First-principles data

According to r2SCAN, Ga4S6SeTeTl4 (Cm, #8) has a density ρ of 6.200 g/cm³, a nearest-neighbor distance averaged over all atoms of 2.486 Å, a cell parameter a of 9.906 Å, a lattice parameter b of 7.811 Å, a unit-cell edge length c of 11.41 Å and an interaxial angle β in the conventional cell of 114.8 degrees.

According to r2SCAN, Al2Ga5InN2P6 (Cm, #8) has a density ρ of 4.060 g/cm³, a nearest-neighbor distance averaged over all atoms of 2.220 Å, a cell parameter a of 24.65 Å, a lattice parameter b of 3.738 Å, a unit-cell edge length c of 6.517 Å and an interaxial angle β in the conventional cell of 95.15 degrees.

According to r2SCAN, Bi6SSb4Se (C2/m, #12) has a density ρ of 8.428 g/cm³, a nearest-neighbor distance averaged over all atoms of 3.079 Å, a cell parameter a of 7.724 Å, a lattice parameter b of 12.86 Å, a unit-cell edge length c of 7.749 Å and an interaxial angle β in the conventional cell of 108.5 degrees.

At the r2SCAN level, Ge3Hf3Ti2Zr (Amm2, #38) shows a density ρ of 9.440 g/cm³, a nearest-neighbor distance averaged over all atoms of 2.687 Å, a cell parameter a of 3.712 Å, a lattice parameter b of 12.37 Å, a unit-cell edge length c of 7.206 Å and a mean bond length at the Ti site for 4-fold coordination of 2.632 Å.